The reaction Ga-O + H2O → Ga-OH + H-O of one molecule with one Ga-O bond in amorphous InGaZnO4 (at one 1.91 Å bond picked for a low transition state, with the attacked Ga bonded to 5 O, and the leaving O to 2 Ga and 1 In at angles of 104° and 105° to the bond, in the product) was studied in r2SCAN+rVV10 (remark: a learned potential made the glass; other bonds change too), where its Ga–O distance for the scissile bond (attacked to departing atom) equals 2.82 angstrom, its Ga–O distance (attacked atom to the molecule's O) equals 2.12 angstrom, its separation of the migrating hydrogen from the molecule-derived oxygen equals 1.51 angstrom and its O···H distance (leaving atom to transferred atom) equals 1.02 angstrom.